Simulation summary

| Crystal | Case | Method | Remark | Bond dissociation energy at 0 K [eV] |
|---|---|---|---|---|
| gas-phase dissociation BMe2(StBu) → BMe2 + StBu | - | CCSD(T)//ωB97X-D3(BJ) | not checked against measurements | 4.53 |
| gas-phase dissociation Nb(O)H(OiPr)2 → Nb(O)H(OiPr) + OiPr | - | PBE0-D3(BJ)//ωB97X-D3(BJ) | not checked against measurements | 4.82 |
| the gas-phase dissociation NbCl5(thf) → NbCl4(thf) + Cl | thf: tetrahydrofuran | PBE0-D3(BJ)//ωB97X-D3(BJ) | not checked against measurements | 2.88 |
| the gas-phase dissociation B(NH2)(NHtBu)2 → B(NH2)(NHtBu) + NHtBu | - | r2SCAN-D4//ωB97X-D3(BJ) | not checked against measurements | 4.54 |
| gas-phase dissociation Cu(Me-amd)2 → Cu(Me-amd) + Me-amd | Me-amd: N,N'-dimethylacetamidinato | B2GP-PLYP-D3(BJ)//ωB97X-D3(BJ) | not checked against measurements | 2.43 |
| the gas-phase dissociation LaCl3(PMe3) → LaCl2(PMe3) + Cl | - | r2SCAN-D4//ωB97X-D3(BJ) | not checked against measurements | 5.54 |
| the gas-phase dissociation La(NH2)(OiPr)2 → La(OiPr)2 + NH2 | - | r2SCAN-D4//ωB97X-D3(BJ) | not checked against measurements | 3.61 |
| the gas-phase dissociation BMe2(dmae) → BMe2 + dmae | dmae: 2-dimethylaminoethoxo | CCSD(T)//ωB97X-D3(BJ) | not checked against measurements | 6.10 |
| gas-phase dissociation TiPh(OMe)3 → Ti(OMe)3 + Ph | - | PBE0-D3(BJ)//ωB97X-D3(BJ) | not checked against measurements | 2.77 |
| gas-phase dissociation SeMePh → SeMe + Ph | - | B2GP-PLYP-D3(BJ)//ωB97X-D3(BJ) | not checked against measurements | 3.18 |
| gas-phase dissociation VH(OEt)3 → VH(OEt)2 + OEt | - | B2GP-PLYP-D3(BJ)//ωB97X-D3(BJ) | not checked against measurements; a structure keeps a stray imaginary mode | 3.52 |
| the gas-phase dissociation Co(tBu-dad)2 → Co(tBu-dad) + tBu-dad | tBu-dad: 1,4-di-tert-butyl-1,4-diazabutadiene | ωB97M-V//ωB97X-D3(BJ) | not checked against measurements; spin-contaminated; a ground state's spin is unsure | 3.41 |
| gas-phase dissociation P(SiMe3)Cl2 → PCl2 + SiMe3 | - | ωB97M-V//ωB97X-D3(BJ) | not checked against measurements | 2.98 |
| gas-phase dissociation Cu(nacnac)(OH2) → Cu(OH2) + nacnac | nacnac: N,N'-dimethyl-2,4-pentanediiminato | B2GP-PLYP-D3(BJ)//ωB97X-D3(BJ) | not checked against measurements; spin-contaminated | 3.95 |
| the gas-phase dissociation Zr(OMe)3(OSiMe3) → Zr(OMe)3 + OSiMe3 | - | B2GP-PLYP-D3(BJ)//ωB97X-D3(BJ) | not checked against measurements | 5.82 |